gas-phase DEA reaction e⁻ + SiBr → Si + Br⁻
functional: B2GP-PLYP-D3(BJ)//ωB97X-D3(BJ)
remark: not checked against measurements
0 K thermochemical limit for the reaction: 0.47 eV

amorphous mixed oxide of indium, gallium and zinc in the atomic proportions 3:1:2, O atom (bonded to 2 In and 1 Ga at 1.90 to 2.22 Å), defect-free, quenched sample 5
functional: r²SCAN with semicore states
remark: such values missed their lab check; a learned potential made the glass; the sign means little, as η is near 1
C_Q(¹⁷O): -3.31 MHz

planar-constrained hexagonal h-AlN with 12.5% of the cations replaced by Sc, stress-free, one quasi-random Al42Sc6N48 cell
functional: r2SCAN meta-GGA
remark: not checked against measurements
total energy difference with respect to the wurtzite phase: 165.5 meV per formula unit

fluorosilicate glass (SiOF) with 7% F (modelled as Si36F8O68), reaction Si-O + H2O → Si-OH + H-O of one molecule with one Si-O bond, lowest found in a search over such bonds
functional: r²SCAN+rVV10
remark: barely checked against measurements; the glass is a bond-switching model; probably about 0.2 eV too low, to judge by coupled cluster on molecules
energy of the transition state with respect to the separated reactants (free molecule and glass): 0.47 eV

gaseous Si(iPr)F3
functional: PBE0-D3(BJ)
dipole moment of the molecule, μ: 2.62 D
ε_HOMO: -9.04 eV
calculated ε_LUMO − ε_HOMO: 8.74 eV
zero-point vibrational energy: 271.7 kJ mol⁻¹
S⦵(298 K): 379 J/(mol K)
harmonic vibrational frequency of the most intense IR band: 962 1/cm

P_Ir defect 0.6 Å beneath the Si-terminated (011) surface of IrSi, axes b < a < c, P relaxes off the site
functional: BEEF-vdW on rescaled rev-vdW-DF2 geometries
remark: the same calculation in rev-vdW-DF2 missed its lab check on pure metals; reference state: a whole plane shifted sideways, so it may depend on the slab's size
segregation energy ΔE_seg referenced to a like site 3.5 Å beneath the surface (negative values favour this site): -1.05 eV

cubic C (space group Fd-3m, #227), substitutional Sn (Sn_{C})
functional: r2SCAN meta-GGA
remark: this charge state isn't settled
Bader charge of the Sn atom in charge state +1: 1.80 e

Al(N(CH3)2)3Br adsorbed on Al-terminated Al3Ti(110)
functional: rev-vdW-DF2
q_Bader(ads): -1.13 e
adsorbate-induced work function change, one adsorbate per 1.87 nm²: -0.29 eV
wavenumber of the stiffest harmonic adsorbate mode: 3069 1/cm

amorphous InGaZnO4, O atom (neighbours Ga at 1.90 Å (which has 6 O), In at 2.03 Å (4 O), In at 2.09 Å (6 O)), defect-free, quenched sample 4, 1 eV broadening, energy scale calibrated to ZnO's measured peak
functional: LAK with a full core hole on r²SCAN geometries
remark: such values missed their lab check; a learned potential made the glass
photon energy at which the O K-edge absorption cross section first reaches 0.25 Mb: 531.54 eV
O K-edge absorption centroid position in the 528–548 eV window: 538.72 eV
E_peak (O K-edge XAS, peak 1 of 3): 532.8 eV
O K-edge XAS peak position (peak 2 of 3): 535.2 eV
O K-edge photoabsorption peak location (no. 3 of 3): 539.9 eV

SiMe3(OMe) adsorbed on bare Cu(111), coverage 1.14 per nm², intact
functional: vdW-DF2
remark: the same calculation in r2SCAN+rVV10 missed its lab check
energy of adsorption, negative when adsorption is favorable: -0.45 eV

missing oxygen atom in amorphous In-Ga-Zn oxide with In, Ga and Zn in the atomic ratio 10:1:1, 177-atom sample no. 5
functional: HSE06 hybrid DFT
remark: a learned potential made the glass; not checked against measurements
Em (long-range, from the deepest site), q = +2: 1.27 eV

wz-GaN:Ca,Zr with 25% Ca and 25% Zr as percentages of all cation sites, stress-free, one quasi-random Ga24Ca12Zr12N48 cell, uniform polarization reversal through the layered hexagonal structure
functional: DFT-LDA
remark: the same calculation in r2SCAN+rVV10 missed its lab check; real films switch at far lower fields
ideal coercive field from the steepest point of the switching energy profile, forward: 9.6 MV/cm
backward intrinsic coercive field (maximum-slope estimate from the switching path): 11.7 MV/cm

amorphous HfO2 with 6.7 OH per nm², reaction [C4H9S]* + HfCp2Me2 → Me* + [C4H9S]Hf(C5H5)2Me (HfCp2Me2 = bis(cyclopentadienyl)dimethylhafnium) at a full inhibitor layer of butanethiol (bound by BuSH + OH* → C4H9S* + H2O; 3.3 per nm²), 1.19 nm² cell
functional: rev-vdW-DF2//r²SCAN+rVV10
remark: not checked against measurements; one patch of a glass that a learned potential made
ΔE, separated reactants → adsorbed products: 0.43 eV

reaction ZrCl(NH2)3⁺(g) → ZrCl(NH2)2(g) + NH2⁺(g)
functional: ωB97M-V//ωB97X-D3(BJ)
remark: not checked against measurements
ΔE of dissociation at 0 K: 6.69 eV

surface reaction CH3CHC(O)CHCHCCH_ads → CH2CHC(O)CHCHCCH_ads + H_ads on single-crystal Mo(110)
functional: harmonic transition-state theory on rev-vdW-DF2
remark: this method missed its lab check on barriers
log10(kf/s⁻¹) at 200 °C: 9.6
log10(kf/s⁻¹) at 300 °C: 10.1
log10(kf/s⁻¹) at 400 °C: 10.4
log10 of the reverse rate constant in s⁻¹ at 300 °C, per site at unit coverages: 4.2

Al4 adsorbed on single-layer 1T-PtSe2, unreacted with the surface
functional: DFT (PBEsol)
remark: the same calculation in r2SCAN+rVV10 missed its lab check; rests on an intact structure that is metastable against reacting with the surface; the flat form isn't level
energy of the heaped or upright form less the flat-lying form: 0.02 eV

otherwise Br-covered Si(001)-2×1, reaction AsH3(g) → AsH2* + H* (dissociative adsorption) at the two atoms of one dimer (bare Si and bare Si), 2.36 nm² cell
functional: r²SCAN+rVV10
remark: this method missed its lab check on barriers
activation energy with respect to the adsorbed reactant: 0.51 eV
saddle-point energy relative to the separated reactants: -0.65 eV
reverse activation energy: 1.97 eV

absorbed moisture (a single H2O, molecular or as two -OH groups) in amorphous indium-gallium-zinc oxide with a metal atom ratio of 5:1:3, at a site beside a void where it rests at charge 0 as two hydroxyls, with O bonded to Zn at 1.93 Å, In at 2.14 Å, and O bonded to In at 2.18 Å, Zn at 2.22 Å, In at 2.25 Å, Fermi level at the conduction band minimum, against water vapour
functional: HSE06 hybrid DFT
remark: a learned potential made the glass; not checked against measurements, and a related check on crystals missed; without dispersion; one site in one model
formation energy in charge state 0: -0.52 eV

B1 ZrN, S-vacancy pair (S_{N}–v_{N}), in the lowest form on its migration path
functional: DFT (PBEsol)
remark: a rival form or path lies close; not checked against measurements
lowest eigenvalue of the elastic dipole tensor (positive for lattice expansion): 17.4 eV
intermediate eigenvalue of the elastic dipole tensor (positive for lattice expansion): 18.2 eV
P1 (elastic dipole principal values ordered P1 ≥ P2 ≥ P3, positive for dilatation of the crystal): 19.4 eV

4H-SiC, Ta incorporated on the C sublattice (Ta_{C}), on the 2a site with 4 Si neighbours at a mean 1.89 Å
functional: r2SCAN meta-GGA
remark: this charge state isn't settled
r_min(Ta–C), charge state q = +3: 2.11 Å
off-center displacement of Ta (charge state +3): 1.37 Å

tetragonal Mo2 N1 (space group I41/amd, #141), Si randomly substituted for Mo, 12.0 per 100 lattice sites, or 18% of the Mo sites
functional: r²SCAN on PBEsol geometries
remark: the perfect host distorts too; even the perfect host changes shape in PBEsol, so it may not keep this structure; a cell changed shape, which a film might not allow
approximate relative contribution of molybdenum to the PDOS at EF: 91 %
approximate relative contribution of nitrogen to the PDOS at EF: 6 %
approximate relative contribution of silicon to the PDOS at EF: 2 %

gas-phase dissociation AlHPh → AlPh + H
functional: CCSD(T)//ωB97X-D3(BJ)
remark: not checked against measurements
bond dissociation energy D_0: 1.95 eV

planar-constrained hexagonal h-AlN with 4.17% of the cations replaced by B, clamped to the wurtzite phase's (0001) plane at -2% biaxial strain, one quasi-random Al46B2N48 cell
functional: r²SCAN+rVV10
remark: the same calculation in HSE06 missed its lab check
calculated band gap (counting any defect levels): 4.36 eV

Σ3 (111)[1-10] symmetric tilt CSL boundary in CsCl-type IrAl with Ir substituted by Al, one antisite atom per 0.62 nm²
functional: r2SCAN meta-GGA
remark: not checked against measurements; the fracture surfaces are metastable; the host has moments that may be an artifact
Rice-Wang Δ(2γ_int) per antisite atom, negative if embrittling, with the antisite atom at its most stable site on either fracture surface: -1.44 eV
antisite-induced change in the work of separation per area, most stable site on either fracture surface: -0.37 J/m²
E_seg,FS (antisite, bulk IrAl substitutional site to most stable site on either fracture surface, negative if bound): -3.22 eV

amorphous mixed oxide of indium, gallium and zinc in the atomic proportions 1:1:2, In atom (bonded to 5 O; 3.35 Å from the defect) at an O vacancy (charge +2; the missing O was bonded to 2 Ga and 1 Zn; nearest metals Ga at 1.7 Å, Zn at 1.9 Å, Ga at 1.9 Å, Zn at 3.3 Å and In at 3.3 Å)
functional: LAK on r²SCAN geometries
remark: such values missed their lab check, which had only other elements; a learned potential made the glass; the structure isn't a minimum in HSE06; includes a lasting rearrangement of the glass
¹¹⁵In C_Q: -391 MHz

Cu substituting for Co at the coincidence interface of Si-terminated CoSi2(111) with N-terminated WC-type TaN(0001), substituting for Co 1.9 Å from the interface plane, one solute atom per 0.86 nm², matched at 7:12 surface cells, rotated by 10.9°, TaN strained by -2.2% and -2.2%
functional: r2SCAN meta-GGA
remark: not checked against measurements; an idealized interface, with no sites tried inside the TaN; a lower structure may exist; the clean interface may be only metastable
solute segregation energy, referenced to a substitutional site in bulk CoSi2 (negative values favour segregation): -0.12 eV

the gas-phase dissociation As(SH)2⁺ → As(SH)⁺ + SH
functional: ωB97M-V//ωB97X-D3(BJ)
remark: not checked against measurements
ΔE of dissociation at 0 K: 3.25 eV

C-for-S substitution in a freestanding 1T-phase ZrS2 monolayer
functional: dielectric-dependent range-separated hybrid r²SCAN
remark: a charge is only barely stable
thermodynamically stable charge state with the Fermi level at mid-gap: 0.00 e
upper limit of the stable charge-state range: 2 e
minimum stable charge state: -2 e

Y,Nb-codoped polar orthorhombic ZrO2 (Pca2₁) with 3.12% Y and 3.12% Nb on the cation sites, stress-free, one quasi-random Zr30YNbO64 cell, uniform polarization reversal with oxygen crossing the cation planes, through Pbcm
functional: DFT-LDA
remark: not checked against measurements
polarization switching barrier: 129.5 meV per formula unit
ΔE(reversed − initial), same dopant site occupancy: 0.1 meV per formula unit
spontaneous polarization Ps (half the switched charge along c): 66.2 μC/cm2

gaseous 2-C4F8, name: (E)-octafluoro-2-butene
functional: binary-encounter-Bethe (BEB) theory on Hartree-Fock orbitals with an ωB97M-V threshold
remark: not checked against measurements
total electron-impact ionization cross section at 100 eV: 12.2 Å²
total electron-impact ionization cross section at 200 eV: 11.7 Å²
total electron-impact ionization cross section at 500 eV: 7.93 Å²
total electron-impact ionization cross section at 1000 eV: 5.11 Å²

tetragonal (P42/nmc) Hf0.5Zr0.5O2 with S on 6.25% of the anion sites, stress-free, one quasi-random Hf16Zr16O60S4 cell
functional: r2SCAN meta-GGA
remark: not checked against measurements; the tetragonal cell is distorted, and is tetragonal only on average
calculated band gap (counting any defect levels): 2.79 eV

glassy Si2N2O, reaction Si-O + HBr → Si-Br + H-O of one molecule with one Si-O bond, at one 1.63 Å bond picked for a low transition state and for a low product, with the attacked Si bonded to 3 O and 1 N, and the leaving O to 2 Si at an angle of 120° to the bond
functional: transition-state theory on r²SCAN+rVV10
remark: not checked against measurements; a learned potential made the glass; may be several orders of magnitude too high; rough, as the saddle's unstable mode wasn't resolved; the attacked bond doesn't fully break; no tunnelling or back reaction
lg k at 25 °C (rate constant k in s⁻¹, reactant molecule already beside the bond): 8.4
log₁₀ k_eff (effective rate per bond in s⁻¹, equilibrium with 1 bar gas, 25 °C): -4.2